{"formula": "CaLa2Ir", "sg": "R-3m", "xc": "PET-OMAD-S (machine-learned potential)", "heat of formation [eV/atom]": -0.4}
{"formula": "Sc3RhCo2Ge3", "sg": "Amm2", "xc": "N12", "electronic density of states near the Fermi level (within about 0.2 eV) [states/eV per atom]": 0.546}
{"formula": "2H-NbS2", "sg": "P6_3/mmc", "case": "Au_Nb center, 1 in 8", "xc": "r2SCAN+D3(BJ)", "unit-cell parameter a [Å]": 3.350, "lattice constant c [Å]": 12.06, "mean dopant-site bond length (CN = 6) [Å]": 2.561, "atomic volume change ΔΩ/Ω0 [%]": 1.824}
{"formula": "KHBr2", "sg": "I4/mcm", "case": "(1 0 0) surface, 14.5 Å film", "xc": "HSE06", "ionization potential [eV]": 7.4}
{"formula": "orthorhombic MgGeN2", "sg": "Pna2_1", "xc": "PET-OMAD-S (machine-learned potential)", "heat of formation [eV/atom]": -0.7}
{"formula": "MgHfBi", "case": "(100) film, about 11 Å thick ({110} on the underlying tetragonal axes), with Al for the outermost Mg", "xc": "LDA", "electronic density of states near the Fermi level (within about 0.2 eV) [states/eV per atom]": 0.478}
{"formula": "Hf3TaRh2", "sg": "P4/mmm", "xc": "optB88-vdW", "electronic density of states near the Fermi level (within about 0.2 eV) [states/eV per atom]": 0.663}
{"formula": "Y3Sb2Se", "sg": "P-3m1", "case": "(11-20) surface, 8.5 Å film", "xc": "r2SCAN", "mean nearest-neighbour distance [Å]": 2.924, "z_max − z_min of the slab's atomic positions [Å]": 6.975, "shortest interatomic distance [Å]": 2.808}
{"formula": "Pt6PdAl", "sg": "P4/mmm", "xc": "PBEsol", "electronic density of states near the Fermi level (within about 0.4 eV) [states/eV per atom]": 0.927}
{"formula": "Fe6Ga2Al", "sg": "C2/m", "case": "(1 0 0) surface, 7.9 Å film", "xc": "r2SCAN", "remark": "doubtful: the cells may differ in a second way, such as a distortion that only some of them made, so their differences needn't come from the stated change", "electronic density of states near the Fermi level (within about 0.2 eV) [states/eV per atom]": 0.433, "degree of spin polarisation around EF [%]": -30.34}
{"formula": "moncheite (PtTe2)", "case": "Sn_Te center, 1 in 18", "xc": "HSE06", "substitutional energy [eV]": -0.2}
{"formula": "MnBiO4", "sg": "Cmmm", "case": "Cd_Mn center, 1 in 4", "xc": "HSE06", "remark": "doubtful: it includes the strain energy of another functional's geometry", "substitutional energy [eV]": 2.6}